DFT results

[HSE06] monoclinic zirconium(IV) oxide, C interstitial, charge +1, spin 1/2, about C1 symmetry, nucleus: Zr with 7 O at 2.04 to 2.26 Å, 3.02 Å from the atom with the most spin (remark: this charge is never the stable one; the isotropic part lacks core polarization): ⁹¹Zr anisotropic hyperfine coupling constant b (A∥ = a + 2b) = -2.50 MHz
[DD-PBE0 on HSE06 geometries] monoclinic hafnium zirconate [Pc, monoclinic], La at the Hf position, polar orthorhombic phase, Hf and Zr in alternate (001) planes, charge 0, spin 1/2, about C1 symmetry, nucleus: Zr with 7 O at 2.05 to 2.23 Å, 3.18 Å from the atom with the most spin (remark: a lower, rearranged state exists; the defect's images may have set the spin's place; the isotropic part lacks core polarization): ⁹¹Zr anisotropic hyperfine coupling constant b (A∥ = a + 2b) = -0.34 MHz